Simulation summary

melt-quenched amorphous InGaZnO<sub>4</sub> (quench rate 270 K/ps), Zn atom (bonded to 4 O; 3.58 Å from the defect) at interstitial H (charge +1; as a hydroxyl; nearest metals Ga at 2.5 Å, Zn at 2.5 Å, Ga at 2.7 Å, Ga at 3.4 Å and In at 3.4 Å) / HSE06 on r2SCAN geometries (remark: such values missed their lab check; a learned potential made the glass) / ⁶⁷Zn NMR quadrupolar coupling parameter C_Q 40.9 MHz